DFT results

| formula | case | theory | remark | Eb (positive if bound) vs. interstitial H 6.0 Å into amorphous InGaZnO4, EF at the conduction band minimum of amorphous InGaZnO4 [eV] |
|---|---|---|---|---|
| N on O's site with added H near the interface of amorphous SiO2 on amorphous InGaZnO4 | 3.0 Å into the amorphous InGaZnO4 from interface 1 | DFT-r2SCAN | one site in one model; the passivant doesn't stay bonded at the defect; not checked against measurements | 0.61 |